DFT results

Q: What does DD-RSH-CAM give for a neutral Si-on-Mg antisite (4-fold site) in Mg4SnSiO8 (space group C2/m) (28-atom cell)?
A: The calculated electronic gap between occupied and empty levels is 3.260 eV.

Task: estimate the DFT-PBEsol result for monoclinic SrCuCrS$_{3}$ (space group P2$_{1}$/m).
Answer: calculated electronic gap between occupied and empty levels 0.000 eV